DFT results

Q: What does HSE06 give for a neutral V_Si center (3-fold site) in Ru12Zr2Si7 (No. 174) (42-atom cell)?
A: The density of states within about 0.4 eV of the Fermi level is 0.540 states/eV per atom.

Q: What does HSE06 give for an Au_Zn center (site 3 of 3) in Zn3PdSr4 (No. 25) (1 in 12) (remark: doubtful: it includes the strain energy of another functional's geometry)?
A: The substitution energy is -1.16 eV.

Task: estimate the r²SCAN result for MnHf2B2 (No. 127).
Answer: volume 12.3 Å³/atom

Q: What does PBEsol0 give for a neutral V_S center (site 2 of 4) in Ga7InSe4S4 (No. 6) (32-atom cell)?
A: The theoretical widest gap near the Fermi level is 1.438 eV and the theoretical gap between filled and empty levels is 1.438 eV.

Task: estimate the r²SCAN result for a Na_Cu center in L21 AlCu2Ti (1 in 16).
Answer: density of states within about 0.4 eV of the Fermi level 0.428 states/eV per atom

Task: estimate the HSEsol result for the AlNi2Ti2 (101) surface (No. 127) (9.6 Å film).
Answer: density of states within about 0.2 eV of the Fermi level 0.450 states/eV per atom

Task: estimate the HSE06 result for a Mn_Fe center (next to 3 Co, 6 Fe and 3 Ni) in Ni3Co5Fe2 (No. 156) (25% Mn).
Answer: density of states within about 0.4 eV of the Fermi level 0.381 states/eV per atom, spin polarisation near the Fermi level -47.98 %, net spin moment of the cell 35.67 μB and largest spin moment on one atom 3.539 μB

Q: What does SevenNet-0 (machine-learned potential) give for a neutral Al_Ir center in Al3Ir2 (No. 164) (45-atom cell, Al-rich)?
A: The formation energy is -1.20 eV.

Q: What does r2SCAN+rVV10 give for TaHf4VC6 (No. 1)?
A: The density of states within about 0.4 eV of the Fermi level is 0.300 states/eV per atom.

Q: What does r2SCAN+rVV10 give for Ag substituting for Co in C15 TiCo2 (Fd-3m) (1 in 16)?
A: The substitution energy is 1.86 eV.

Task: estimate the DSH result for a neutral Ga_Sb center in Ga5As4Sb (No. 82) (40-atom cell).
Answer: theoretical widest gap near the Fermi level 0.774 eV and largest spin moment on one atom 0.205 μB

Task: estimate the SG4 result for a Cl_N center in inverse perovskite InTi3N (25% Cl).
Answer: theoretical gap between filled and empty levels 0.000 eV

Task: estimate the GGA-PBEsol result for Al4FeLa (No. 51).
Answer: density of states within about 0.4 eV of the Fermi level 0.588 states/eV per atom

Task: estimate the PET-OMat-S (machine-learned potential) result for a neutral V-on-Te antisite in Cu3VSe2Te2 (Cmm2) (32-atom cell, from the pure elements).
Answer: formation energy 4.32 eV

Q: What does GGA-PBEsol give for a thin (10-10)-oriented layer of AlAg5 (about 9 Å thick ({11-20} on the underlying hexagonal axes), with Li for the outermost Ag)?
A: The mean distance to the nearest neighbour is 2.682 Å, the height between the outermost atoms is 7.124 Å and the distance from a replaced site to the nearest atom of the rest of the film is 2.635 Å.

Q: What does r2SCAN+SOC give for a neutral Y_La center in Al2YLa (No. 225) (32-atom cell)?
A: The density of states within about 0.4 eV of the Fermi level is 0.413 states/eV per atom.